1. rhombohedral Pt6Pd3CaSr2 (space group R-3m): r2SCAN C11 227 GPa, C12 106 GPa, C13 91.6 GPa, C33 225 GPa, C44 47.8 GPa, C14 6.8 GPa
2. monoclinic PaSc2Cs2Se6 (space group C2/m): r2SCAN+rVV10 C11 69.6 GPa, C12 22.0 GPa, C13 16.1 GPa, C22 71.7 GPa, C23 18.0 GPa, C33 59.3 GPa
3. monoclinic Al2Au4Ca3 (space group C2/m): r2SCAN C44 24.5 GPa, C55 27.8 GPa, C66 28.8 GPa, C15 -6.2 GPa, C25 -9.2 GPa, C35 -12.9 GPa
4. Cu4O(AsO4)2 (space group P-1): r2SCAN C44 24.0 GPa, C55 64.8 GPa, C66 24.7 GPa, C14 0.1 GPa, C15 -18.9 GPa, C16 -0.8 GPa